Simulation summary

## beta-quartz germanium dioxide, at 4 GPa
DFT (r2SCAN) results
remark: doubtful
hole conductivity effective mass (directional harmonic mean): 3.477 m_0

## α-germanium telluride [R3m, #160], +1.5% biaxial strain in the (0001) plane, other dimensions held
DFT (PBE) results
hole conductivity effective mass (directional harmonic mean): 0.164 m_0
experiment: GeTe (R3m): hole mass = 0.3 m_e (2e+20 carriers per cm³, density-of-states)

## Cs2SnBr3I3 [R3m], +1% biaxial strain in the (11-20) plane
DFT (PBEsol) results
hole conductivity effective mass (directional harmonic mean): 0.617 m_0
ΔE vs. the undeformed cell: 0.450 meV atom⁻¹
average in-plane normal stress (+ tensile, − compressive): 0.199 GPa

## Ge2Ga2O5 [P-3m1, #164]
DFT (LDA) results
hole conductivity effective mass (directional harmonic mean): 0.975 m_0

## Zn4Te2SSe [Amm2, #38], at 4 GPa
PBE+D4+SOC results
hole conductivity effective mass (directional harmonic mean): 0.203 m_0

## BaSnHf2O6 [Amm2, #38]
DFT (PBE) results
remark: doubtful
hole conductivity effective mass (directional harmonic mean): 3.181 m_0

## VOCl3 [P42/mnm, #136], at 1.5 GPa
r²SCAN+rVV10 results
remark: doubtful
hole conductivity effective mass (directional harmonic mean): 1.207 m_0

## K2CuSb [Cmcm]
PBE+U results
hole conductivity effective mass (directional harmonic mean): 1.392 m_0

## ScYO3 [R3c, #161], -2.25% uniaxial strain along [0001], other dimensions held
DFT (r2SCAN) results
hole conductivity effective mass (directional harmonic mean): 1.452 m_0
ΔE vs. the undeformed cell: 4.385 meV atom⁻¹
σ (uniaxial, tension positive): -4.414 GPa

## Sc2InGaO6 [P-3m1, #164], -0.8% biaxial strain in the (0001) plane
DFT (PBEsol) results
hole conductivity effective mass (directional harmonic mean): 0.725 m_0
ΔE vs. the undeformed cell: 2.054 meV atom⁻¹
average in-plane normal stress (+ tensile, − compressive): -3.328 GPa

## CdZn3S2Se2 [R3m, #160]
DFT (r2SCAN) results
hole conductivity effective mass (directional harmonic mean): 0.331 m_0

## Ge3N2O3 [Cmc21]
mBJ results
remark: doubtful
hole conductivity effective mass (directional harmonic mean): 1.597 m_0

## SnF4 [I4/mmm], +1.6% biaxial strain in the (001) plane
r²SCAN+D3(BJ) results
remark: doubtful
hole conductivity effective mass (directional harmonic mean): 3.236 m_0

## Hf2TiS6 [P-3m1, #164]
DFT (r2SCAN) results
hole conductivity effective mass (directional harmonic mean): 0.564 m_0

## Ga5AlAs6 [P3m1]
DFT (PBEsol) results
hole conductivity effective mass (directional harmonic mean): 0.105 m_0

## hexagonal boron nitride, +2.25% shear strain between [11-20] and [1-100]
non-SCC DFTB+LJ (tight binding) results
remark: doubtful
hole conductivity effective mass (directional harmonic mean): 0.951 m_0